DFT results

rev-vdW-DF2 run on WSeTe in P6̄m2, no. 187, In-on-W substitution (In(W)) (next to 6 Se), substitution level 1/8 finished: lattice parameter along the a axis = 3.506 angstrom, cell parameter along the c axis = 13.38 angstrom, mean dopant–neighbour distance over the 6 closest atoms = 2.729 angstrom, per-atom volume change ΔV/V_0 = 3.572 %
GGA-PBEsol run on HfTiO₄ (hafnium titanate) in C2/m, no. 12, neutral O vacancy (V(O)) (site 2 of 4), supercell size: 36 atoms, reference: pure elements finished: E_f = 6.0 eV
LAK run on WNbVMoO₁₀ in Pmm2, no. 25 finished: electronic density of states near the Fermi level (within about 0.4 eV) = 0.163 states/eV per atom, DOS spin polarization near E_F = -16.34 %, maximum spin magnetic moment on a single atom = 0.946 μB, alloy formation enthalpy from the P4̄ parent compounds WV₂MoO₁₀ and WNb₂MoO₁₀ = 3.255 meV atom⁻¹
SevenNet-l3i5 (machine-learned potential) run on Ti2CSn MAX phase in P63/mmc, neutral Sn vacancy, 32-atom cell, from the pure elements finished: E_f = 1.6 eV